Q: What does DFT (r2SCAN) give for ZrSr₂O₄ (space group Pbam)?
A: The heat of formation is -3.39 eV/atom.

Q: What does DFT (r2SCAN) give for a selenium dopant on an indium site (Se_In) in zinc-blende InP (sublattice concentration 1/16)?
A: The net μ_spin per cell is 1 Bohr magnetons and the largest single-site spin moment (m_max) is 0.232 Bohr magnetons.

Task: estimate the DFT (PBEsol) result for an arsenic dopant on a selenium site (As_Se) (site 2 of 7) in GeGa₄Se₇ (space group Pc) (sublattice concentration 1/28) (remark: doubtful: the moment doesn't fit the electron count, so bands are partly filled on this k-mesh).
Answer: theoretical largest spacing between adjacent energy levels near the Fermi level 1.431 eV and theoretical E_LUMO − E_HOMO 0.000 eV

Task: estimate the DFT (PBEsol) result for PdNb₈ (space group Fmmm).
Answer: density of states within about 0.2 eV of the Fermi energy 0.925 states/eV per atom, Hill shear modulus 60.17 GPa, E_Hill 163.3 GPa, νH 0.357, polycrystalline longitudinal sound velocity 5.449 km s⁻¹ and polycrystalline transverse sound velocity 2.567 km s⁻¹

Task: estimate the HISS result for AgCo₂ (space group P3̄m1).
Answer: magnetic moment per atom 1.38 μ_B/atom

Q: What does hybrid DFT (HSE06) give for RuLa₂Si (112̄0) (space group R3m) (4.2 Å thick film)?
A: The theoretical bandgap energy is 0.00 eV.

Q: What does r2SCAN+SOC give for the (010) surface of In2Au2Sn (space group P21/m) (7.1 Å film) (remark: doubtful: it includes the strain energy of another functional's geometry)?
A: The surface energy γ is 0.70 J/m^2.

Task: estimate the DFT (PBEsol) result for a neutral strontium-site vacancy (V_Sr) in SrLiP (space group P4/nmm) (supercell of 24 atoms) (remark: doubtful).
Answer: net μ_spin per cell 0.284 Bohr magnetons and largest single-site spin moment (m_max) 0.051 Bohr magnetons

Task: estimate the r2SCAN+rVV10 result for the (100) surface of BaTiNiAs2 (space group I-4m2) (8.0 Å film).
Answer: magnetic moment per atom 0.16 μ_B/atom

Q: What does rVV10 give for an iodine dopant on a tellurium site (I_Te) (site 2 of 5) in Pt₄S₃Te₅ (space group P3m1) (sublattice concentration 1/20)?
A: The density of states within about 0.4 eV of the Fermi energy is 0.404 states/eV per atom.

Q: What does r2SCAN+D3(BJ) give for neutral phosphorus on the arsenic site (P_As) (site 2 of 2) in In₂PAs (space group P1) (supercell of 32 atoms)?
A: The theoretical largest spacing between adjacent energy levels near the Fermi level is 0.629 eV and the theoretical E_LUMO − E_HOMO is 0.629 eV.

Q: What does DFT (PBEsol) give for Cu substituting for Pt in L12 PtNi3 (space group Pm-3m) (1 in 8)?
A: The density of states within about 0.4 eV of the Fermi energy is 1.491 states/eV per atom, the spin polarisation of the electronic states near the Fermi level is -50.17 %, the net μ_spin per cell is 17.46 Bohr magnetons and the largest single-site spin moment (m_max) is 0.667 Bohr magnetons.

Task: estimate the WC result for Cu₃Au₄ (100) (space group I4/mmm) (5.8 Å thick film).
Answer: electron work function 4.83 eV

Task: estimate the r2SCAN+rVV10 result for a sheet of Pd₂FeO₆ (space group P3̄1m) (2 layers thick).
Answer: electron work function 7.21 eV

Task: estimate the DFT (r2SCAN) result for AlZnPdRh (110) (space group P4mm) (10.7 Å thick film).
Answer: theoretical bandgap energy 0.00 eV

Task: estimate the r2SCAN+SOC result for a scandium dopant on a zirconium site (Sc_Zr) in CuZrGe (space group Pnma) (sublattice concentration 1/8) (remark: doubtful: it includes the strain energy of another functional's geometry).
Answer: ΔE_sub -0.07 eV

Task: estimate the DFT (PBEsol) result for TiTe₄ (110) (space group P4/mcc) (18.2 Å thick film).
Answer: density of states within about 0.2 eV of the Fermi energy 0.249 states/eV per atom

Task: estimate the hybrid DFT (HSE06) result for SnAu₂Ba₂ (100) (space group Immm) (9.5 Å thick film) (remark: doubtful: it includes the strain energy of another functional's geometry).
Answer: surface energy γ 0.56 J/m^2

Task: estimate the hybrid DFT (HSE06) result for neutral germanium on the nickel site (Ge_Ni) in NiY₂Ge₃ (space group P6/mmm) (supercell of 24 atoms).
Answer: density of states within about 0.4 eV of the Fermi energy 0.281 states/eV per atom

Task: estimate the MACE-MPA-0 (machine-learned potential) result for NbW (space group P4/nmm).
Answer: average volume per atom 17.1 A^3/atom

Q: What does SOGGA give for ScVIr6 (space group P4/mmm)?
A: The average volume per atom is 14.1 A^3/atom.

Q: What does DFT (PBEsol) give for Ga₃Ag₄ (space group Fmm2)?
A: The density of states within about 0.4 eV of the Fermi energy is 0.340 states/eV per atom.

Task: estimate the rVV10 result for SiTe (space group Cmc2₁).
Answer: average volume per atom 29.2 A^3/atom

Q: What does DFT (r2SCAN) give for the (100) surface of In2Ga3Sb5 (space group I-4m2) (4.4 Å film)?
A: The ionization energy is 4.90 eV.